AsCo3P2Sc6 [C2, No. 5]
functional: PBEsol+DMFT
largest lasting moment of a d shell in the paramagnet: 0.255 μB
largest instantaneous moment of a d shell: 1.432 μB
mass enhancement of the quasiparticles: 1.288